Calculated properties

Formula	Space group	System	Theory	Result
MnHfCl6	R-3	-	HISS	mean electron effective mass 1.07 m_e
LaPdGaSi	R3m	-	r²SCAN	density of states within about 0.2 eV of the Fermi level 0.405 states/eV per atom; mean Fermi velocity 5.685 10⁵ m/s; Drude plasma energy (mean over directions) 4.309 eV; Drude plasma energy (in the basal plane) 4.718 eV; Drude plasma energy (along c) 3.343 eV; resistivity times mean free path, ρλ (mean over directions) 16.50 10⁻¹⁶ Ω m²
LiBiF6	P312	-	HISS	calculated band gap 6.6 eV
NaLiCdO2	P3m1	-	GGA-PBEsol	volume 12 Å³/atom
InAl2NP2	I-4m2	-	GGA-PBEsol	elastic constant C13 77.26 GPa; elastic constant C33 105.4 GPa; elastic constant C44 51.16 GPa; Poisson's ratio (Hill average) 0.304; Vickers hardness (empirical estimate) 6.644 GPa; longitudinal speed of sound in a polycrystal 6.380 km/s
ordered NaBr0.5I0.5	R-3m	-	GLLB-SC	calculated band gap 6.4 eV
LiY2AuO2Te2	P-4m2	+0.8% uniaxial deformation along [100]	GGA-PBEsol	energy relative to the unstrained cell 0.436 meV/atom; uniaxial stress, positive in tension 0.908 GPa
InGaAl3P5	Imm2	+1% biaxial strain in the (001) plane, other dimensions held	optB88-vdW	calculated band gap 1.6 eV